{"compound": "Pd5PbAs", "space_group": "P4/mmm", "system": "-0.8% biaxial strain in the (001) plane", "method": "OFR2", "reflectance at 589 nm [%]": 63.22, "refractive index n (λ = 589 nm)": 2.736, "k at 589 nm": 3.975, "refractive index n (λ = 193 nm)": 1.530, "k at 193 nm": 1.808}
{"compound": "B2 TiIr", "method": "v2-sregTM", "reflectance at 589 nm [%]": 44.76, "refractive index n (λ = 589 nm)": 3.874, "k at 589 nm": 2.073, "refractive index n (λ = 193 nm)": 1.058, "k at 193 nm": 2.530}
{"compound": "PdPt3Ge8", "space_group": "Pm-3m", "method": "PBEsol", "remark": "doubtful", "reflectance at 589 nm [%]": 60.34, "refractive index n (λ = 589 nm)": 2.504, "k at 589 nm": 3.603}
{"compound": "In6P3NSb2", "space_group": "P3m1", "method": "r2SCAN", "reflectance at 589 nm [%]": 33.38, "refractive index n (λ = 589 nm)": 3.585, "k at 589 nm": 0.709, "refractive index n (λ = 193 nm)": 1.177, "k at 193 nm": 2.278}
{"compound": "tetragonal Ca2VO4", "space_group": "I-42d", "system": "spins ferromagnetic", "method": "PBEsol", "reflectance at 589 nm [%]": 12.06, "refractive index n (λ = 589 nm)": 2.060, "k at 589 nm": 0.083, "refractive index n (λ = 193 nm)": 2.031, "k at 193 nm": 1.059}
{"compound": "rhombohedral Ta3Ti5", "space_group": "R32", "method": "r2SCAN", "reflectance at 589 nm [%]": 59.08, "refractive index n (λ = 589 nm)": 3.187, "k at 589 nm": 3.691, "refractive index n (λ = 193 nm)": 0.983, "k at 193 nm": 2.436}
{"compound": "trigonal Pd2In3", "space_group": "P-3m1", "system": "+1.2% biaxial strain in the (0001) plane", "method": "PBEsol", "reflectance at 589 nm [%]": 58.90, "refractive index n (λ = 589 nm)": 2.890, "k at 589 nm": 3.604, "refractive index n (λ = 193 nm)": 1.248, "k at 193 nm": 1.906}
{"compound": "hexagonal MoNbGe2", "space_group": "P-6m2", "system": "at 5 GPa", "method": "r2SCAN", "reflectance at 589 nm [%]": 40.81, "refractive index n (λ = 589 nm)": 2.636, "k at 589 nm": 2.143, "refractive index n (λ = 193 nm)": 1.863, "k at 193 nm": 2.112}
{"compound": "Sr2Rh2GeSi", "space_group": "P4mm", "method": "LDA", "remark": "doubtful: it relaxed to a cell whose proportions differ from the given one's by over 8%", "reflectance at 589 nm [%]": 44.97, "refractive index n (λ = 589 nm)": 2.056, "k at 589 nm": 2.368, "refractive index n (λ = 193 nm)": 1.465, "k at 193 nm": 1.398}
{"compound": "FeCo4In5", "space_group": "P4/mmm", "method": "r2SCAN", "reflectance at 589 nm [%]": 46.33, "refractive index n (λ = 589 nm)": 2.646, "k at 589 nm": 2.535, "refractive index n (λ = 193 nm)": 1.252, "k at 193 nm": 2.766}
{"compound": "trigonal Ru2AgCu5", "space_group": "P3m1", "system": "+1.5% uniaxial strain along [0001]", "method": "r2SCAN", "reflectance at 589 nm [%]": 67.83, "refractive index n (λ = 589 nm)": 2.486, "k at 589 nm": 4.331, "refractive index n (λ = 193 nm)": 0.968, "k at 193 nm": 1.883}
{"compound": "cubic Ba2MgSeO6", "space_group": "Fm-3m", "method": "HSE06", "reflectance at 589 nm [%]": 11.15, "refractive index n (λ = 589 nm)": 2.002, "k at 589 nm": 0.000, "refractive index n (λ = 193 nm)": 2.022, "k at 193 nm": 0.066}
{"compound": "Al4SiO4", "space_group": "Cmc21", "method": "HSE06+BSE", "reflectance at 589 nm [%]": 13.21, "refractive index n (λ = 589 nm)": 2.142}
{"compound": "cubic zinc oxide (ZnO)", "space_group": "F-43m", "experimental value": "ZnO (zincite, P63mc): refractive index 2", "method": "r2SCAN", "reflectance at 589 nm [%]": 12.93, "refractive index n (λ = 589 nm)": 2.053, "k at 589 nm": 0.333, "refractive index n (λ = 193 nm)": 2.005, "k at 193 nm": 0.386}
{"compound": "orthorhombic GeSi5C5Sn", "space_group": "Pmm2", "method": "TM", "reflectance at 589 nm [%]": 21.33, "refractive index n (λ = 589 nm)": 2.637, "k at 589 nm": 0.424, "refractive index n (λ = 193 nm)": 2.442, "k at 193 nm": 2.476}
{"compound": "cubic CaVO3", "space_group": "Pm-3m", "method": "r2SCAN", "reflectance at 589 nm [%]": 10.84, "refractive index n (λ = 589 nm)": 1.980, "k at 589 nm": 0.050, "refractive index n (λ = 193 nm)": 1.766, "k at 193 nm": 0.831}
{"compound": "rhombohedral CuSbSn", "space_group": "R-3m", "method": "AM05", "reflectance at 589 nm [%]": 85.05, "refractive index n (λ = 589 nm)": 1.083, "k at 589 nm": 4.964, "refractive index n (λ = 193 nm)": 0.707, "k at 193 nm": 2.181}
{"compound": "PICl6", "space_group": "P-421m", "system": "at 2 GPa", "method": "HSE06+D3", "reflectance at 589 nm [%]": 10.37, "refractive index n (λ = 589 nm)": 1.950, "k at 589 nm": 0.000, "refractive index n (λ = 193 nm)": 1.463, "k at 193 nm": 0.370}
{"compound": "monoclinic Ba2SbAsO6", "space_group": "Cm", "method": "r2SCAN", "reflectance at 589 nm [%]": 18.74, "refractive index n (λ = 589 nm)": 2.285, "refractive index n (λ = 193 nm)": 2.175, "k at 193 nm": 0.495, "absorption edge at α = 10 μm⁻¹ [eV]": 1.922}
{"compound": "cubic UNi4Zn", "space_group": "F-43m", "system": "+2.4% biaxial strain in the (001) plane", "method": "PBEsol", "reflectance at 589 nm [%]": 60.25, "refractive index n (λ = 589 nm)": 3.694, "k at 589 nm": 3.891, "refractive index n (λ = 193 nm)": 1.308, "k at 193 nm": 2.483}
{"compound": "trigonal In6P3AsSb2", "space_group": "P3m1", "method": "PBEsol", "reflectance at 589 nm [%]": 39.68, "refractive index n (λ = 589 nm)": 3.884, "k at 589 nm": 1.379, "refractive index n (λ = 193 nm)": 0.889, "k at 193 nm": 2.246}
{"compound": "tetragonal Pt4Ag3Sn", "space_group": "I4/mmm", "system": "+1.2% biaxial strain in the (110) plane", "method": "r2SCAN", "reflectance at 589 nm [%]": 57.64, "refractive index n (λ = 589 nm)": 2.480, "k at 589 nm": 3.363, "refractive index n (λ = 193 nm)": 1.480, "k at 193 nm": 1.674}
{"compound": "hexagonal Zr6AlSi", "space_group": "P-6m2", "method": "r2SCAN", "reflectance at 589 nm [%]": 56.66, "refractive index n (λ = 589 nm)": 3.518, "k at 589 nm": 3.472, "refractive index n (λ = 193 nm)": 1.592, "k at 193 nm": 2.440}
{"compound": "hexagonal Hf4AlC2As", "space_group": "P-6m2", "method": "rMGGAC", "reflectance at 589 nm [%]": 46.65, "refractive index n (λ = 589 nm)": 3.000, "k at 589 nm": 2.548, "refractive index n (λ = 193 nm)": 1.951, "k at 193 nm": 1.661}